Computed values

## CaY$_{5}$CoI$_{10}$ [P1]
r²SCAN+U+rVV10 results
calculated band gap: 0.41 eV

## TlBaCuS$_{3}$ [Cmcm]
DFT (r2SCAN) results
calculated band gap: 0.00 eV